First-principles data

Er$_{3}$Re$_{2}$Si$_{3}$ in P6$_{3}$/mcm by r2SCAN meta-GGA (remark: 4f moments left out) -> net spin moment 0.00 Bohr magnetons per atom
Ca$_{5}$NiZn$_{2}$ in Fmmm by r2SCAN meta-GGA -> net spin moment 0.00 Bohr magnetons per atom
CrS in P42/mmc by r2SCAN+rVV10 -> net spin moment 0.00 Bohr magnetons per atom
SbPH$_{3}$Cl$_{3}$ in P2$_{1}$/m by r2SCAN+D4 -> net spin moment 0.00 Bohr magnetons per atom
orthorhombic Mg2MnH7 (magnesium manganese hydride) in Imm2 by GGA-PBEsol -> net spin moment 0.00 Bohr magnetons per atom
Na$_{4}$TaO$_{4}$Cl in P$\bar{1}$ by GGA-PBE -> net spin moment 0.00 Bohr magnetons per atom
ScCu$_{4}$Be in R3m by r2SCAN meta-GGA -> net spin moment 0.00 Bohr magnetons per atom
Cs$_{2}$HfW$_{3}$O$_{12}$ in R$\bar{3}$m by r2SCAN meta-GGA -> net spin moment 0.00 Bohr magnetons per atom
CsAg in Pm$\bar{3}$m by GGA-PBE -> net spin moment 0.00 Bohr magnetons per atom
CaIr3Ge2 in P6/mmm by r2SCAN meta-GGA -> net spin moment 0.00 Bohr magnetons per atom
Sr2CrRuO5 in I4mm by r2SCAN meta-GGA -> net spin moment 0.00 Bohr magnetons per atom
TlNbO$_{3}$ in Fd$\bar{3}$m by r2SCAN meta-GGA -> net spin moment 0.00 Bohr magnetons per atom
Li$_{5}$AuI$_{6}$ in P3m1 by r2SCAN+rVV10 -> net spin moment 0.00 Bohr magnetons per atom
KSb(AsO$_{4}$)$_{2}$ in R$\bar{3}$ by r2SCAN meta-GGA -> net spin moment 0.00 Bohr magnetons per atom
VO$_{2}$F in P2$_{1}$/c by r2SCAN+rVV10 -> net spin moment 0.00 Bohr magnetons per atom
RbSn$_{3}$As$_{3}$ in Pnma by r2SCAN+rVV10 -> net spin moment 0.00 Bohr magnetons per atom
SrLaScO$_{4}$ in Cmc2$_{1}$ by GGA-PBE -> net spin moment 0.00 Bohr magnetons per atom
Y$_{2}$MnCrO$_{6}$ in P2$_{1}$/c by r2SCAN+U -> net spin moment 0.00 Bohr magnetons per atom
CaCdSi2O4(OH)4 in P1 by GGA-PBEsol -> net spin moment 0.00 Bohr magnetons per atom
GaVO$_{4}$ in I4$_{1}$md by r2SCAN+rVV10 -> net spin moment 0.00 Bohr magnetons per atom
LuIr$_{7}$ in Fm$\bar{3}$m by GGA-PBE -> net spin moment 0.00 Bohr magnetons per atom
SrRu3Ir3As4 in P-6m2 by GGA-PBE -> net spin moment 0.00 Bohr magnetons per atom
ThC$_{7}$ in C2/m by r2SCAN+rVV10 -> net spin moment 0.00 Bohr magnetons per atom
Li$_{2}$CaMgN$_{2}$ in I$\bar{4}$2d by r2SCAN meta-GGA -> net spin moment 0.00 Bohr magnetons per atom
HfMnB4 in Pbam by r2SCAN meta-GGA -> net spin moment 0.00 Bohr magnetons per atom
CaAu$_{6}$Bi$_{2}$ in P3m1 by r2SCAN meta-GGA -> net spin moment 0.00 Bohr magnetons per atom
orthorhombic B$_{6}$Se by r2SCAN+rVV10 -> net spin moment 0.00 Bohr magnetons per atom
Mg2GeTeBr4 in P3m1 by r2SCAN+rVV10 -> net spin moment 0.00 Bohr magnetons per atom
CeMo$_{2}$Fe$_{10}$ in Immm by r2SCAN meta-GGA -> net spin moment 1.74 Bohr magnetons per atom
SbN in Pmn2$_{1}$ by r2SCAN+rVV10 -> net spin moment 0.00 Bohr magnetons per atom
SbBr$_{2}$F in Ama2 by r2SCAN+D4 -> net spin moment 0.00 Bohr magnetons per atom
Ti2Ta3HgF2 in Cm by r2SCAN+rVV10 -> net spin moment 0.00 Bohr magnetons per atom